Simulation summary

According to r2SCAN with a full core hole, an O atom (of a hydroxyl; neighbours In at 2.15 Å (which has 5 O), Zn at 2.30 Å (5 O), In at 2.42 Å (5 O); H at 0.974 Å; 0.97 Å from the defect) at interstitial H (charge +1; as a hydroxyl; nearest metals Zn at 2.6 Å, In at 2.6 Å, In at 2.7 Å, Zn at 2.9 Å and Ga at 3.2 Å) in a-InGaZnO4 model prepared by cooling at 270 K/ps (1 eV broadening, energy scale calibrated to ZnO's measured peak) (remark: such values missed their lab check; a learned potential made the glass; includes a lasting rearrangement of the glass) has a X-ray absorption onset E_onset at the O K edge (0.25 Mb criterion) of 532.87 eV, a center of mass of the O K-edge XAS spectrum between 528 and 548 eV of 539.08 eV and an O K-edge absorption peak energy (single peak) of 536.5 eV.
According to optB88-vdW//rev-vdW-DF2, MoI(ads) → Mo(ads) + I(ads) on Mo3Si(110) (Si termination) with 11.8 Si nm⁻² preadsorbed (1.35 nm² cell) (remark: the same calculation in rev-vdW-DF2 missed its lab check on clean surfaces' barriers; the surface itself rearranges; the barrier may be too high, as the path starts above the reactants' lowest state) has a reaction barrier measured from the adsorbed reactant of 0.66 eV and a reverse reaction barrier with respect to separately adsorbed products of 0.22 eV.
According to DFT (r2SCAN), an O atom (bonded to 1 In, 1 Ga and 2 Zn; 3.67 Å from the defect) at interstitial H (charge -1; as a hydroxyl; nearest metals Ga at 2.4 Å, Ga at 2.6 Å, Ga at 2.6 Å, Zn at 2.7 Å and Zn at 2.8 Å) in amorphous In-Ga-Zn oxide (In:Ga:Zn = 1:1:4) (remark: not checked against measurements; a learned potential made the glass; it may ionize in a larger cell; metals trap two of the electrons, and in HSE06 such forms are almost never as stable as charge +1; includes a lasting rearrangement of the glass; without the cell's charged background, about 0.2 eV higher per unit of positive charge; with the core hole its sign may differ) has an initial-state O 1s core-level shift (CLS) from the mean O binding energy in the defect-free film of 0.40 eV and a ΔE_B(O 1s, initial state) with respect to the same site in the defect-free cell of 0.09 eV.
According to DFT (LDA), polar orthorhombic (Pca21) Hf0.5Zr0.5O2 with La on 12.5% of the cation sites and compensating vacancies on 3.12% of the O sites (clamped to the polar phase's (111) plane at 0% biaxial strain, in its own lowest orientation, one quasi-random Hf14Zr14La4O62 cell) (remark: not checked against measurements) has a shortest lattice parameter of the pseudocubic cell of 5.083 angstrom, an intermediate pseudocubic lattice parameter of 5.125 angstrom and a longest pseudocubic axis of 5.212 angstrom.
According to DD-PBE0, an O vacancy with one H inside, in amorphous InSnO (cation ratio In:Sn = 1:1) (Fermi level at the conduction band minimum, against ½O2 and ½H2) (remark: a learned potential made the glass; not checked against measurements; some of its traps are shallow in r2SCAN, and may ionise in a larger cell; at some sites another trap is over 1 eV lower) has a σ(E_f) over sites, q = -1 of 0.83 eV.
According to hybrid DFT (HSE06), Al on Ga's site with added H near the interface of amorphous SiO2 on β-Ga2O3(-201) (2.5 Å into the β-Ga2O3 from interface 1) (remark: one site in one model; not checked against measurements) has a passivation reaction energy (negative if exothermic) exchanging atoms with H2 molecules (Fermi level at mid-gap of β-Ga2O3) of -1.21 eV.
At the r2SCAN ΔSCF on HSE06 geometries level, a Ge atom (bonded to 2 Si at 2.45 to 2.46 Å and 1 Ge at 2.53 Å; 0.0 Å from the defect's centre; 0.7 Å into the Si0.5Ge0.5 from the interface) at a Ge dangling bond (backed by two Si and one Ge) (charge -1; 0.7 Å into the Si0.5Ge0.5 from the interface) in a stack of relaxed-Si0.5Ge0.5(001)/SiO2 heterostructure (remark: atoms' shifts narrowly missed their lab check; one small model of the interface; the alloy is an ordered stand-in) shows an E_B(Ge 2p, with defect) − E_B(Ge 2p, same atom without defect) of -1.45 eV.
According to r2SCAN-D4/SMD//B3LYP-D4, the aqueous cleavage of the Si-N bond of Si(OH)F2-NHSiH3 (a cluster model of silicon nitride) by HF with H3PO4 (3 further explicit waters, etchant at 1 mol/L, its parts already together, associative path) (remark: this method missed its lab check) has a ΔG_RC relative to isolated reactants (T = 25 °C) of 18.6 kJ/mol, a Gibbs free energy of the first transition state (Si-F bond formation) relative to the separated reactants at 25 °C of 28.8 kJ/mol, a free energy of intermediate 1 (adduct) at 25 °C with respect to the separated reactants of -7.5 kJ/mol, a G(TS2) − G(separated reactants) for H transfer at 25 °C of -1.7 kJ/mol, a free energy of intermediate 2 (an adduct) with respect to the isolated reactants at 25 °C of -24.5 kJ/mol and a relative free energy of the product complex (PC) at 25 °C, with the sum of the isolated reactants set to zero of -53.2 kJ/mol.
At the RPBE//rev-vdW-DF2 level, the reaction SiH2I2* → SiHI2* + H* on Si-terminated CoSi2(111) precovered with 2.7 Me-amd per nm² (1.49 nm² cell, Me-amd: N,N'-dimethylacetamidinate) (remark: the layer has a lower arrangement that the search missed; the barrier may be too low, as DFT didn't follow the whole path; the reactant is unbound in this method, so this means little) shows a reaction barrier measured from the adsorbed reactant of 1.13 eV.
At the DFT (r2SCAN) level, an In atom (bonded to 6 O; 3.87 Å from the defect) at an O vacancy (charge 0; the missing O was bonded to 1 In and 2 Ga; nearest metals In at 1.7 Å, Ga at 1.8 Å, Ga at 2.6 Å, Ga at 3.1 Å and In at 3.8 Å) in a-In–Ga–Zn–O with cation ratio In:Ga:Zn = 3:2:1 (remark: such values missed their lab check, which had only other elements; a learned potential made the glass; the sign means little, as η is near 1) shows a ¹¹⁵In nuclear quadrupole coupling constant (C_Q) of 164 MHz and a quadrupolar asymmetry of 0.91.
According to optB86b-vdW on r2SCAN geometries, zinc at an interstitial site (Zn_i) in cubic Nb (niobium) (Im-3m) (remark: not checked against measurements) has a heat of solution of Zn from bulk zinc of 3.11 eV.
According to DFT (r2SCAN), an O atom (bonded to 4 In; 3.83 Å from the defect) at an O vacancy holding one H (charge +1; as H on metal; the missing O was bonded to 3 In and 1 Zn; nearest metals In at 2.1 Å, In at 2.2 Å, Zn at 2.2 Å, In at 2.4 Å and Ga at 2.9 Å) in a-In–Ga–Zn–O with cation ratio In:Ga:Zn = 3:1:1 (remark: not checked against measurements; a learned potential made the glass; without the cell's charged background, about 0.2 eV higher per unit of positive charge; with the core hole its sign may differ) has an initial-state O 1s core-level shift (CLS) from the mean O binding energy in the defect-free film of 0.39 eV and a ΔE_B(O 1s, initial state) with respect to the same site in the defect-free cell of 0.10 eV.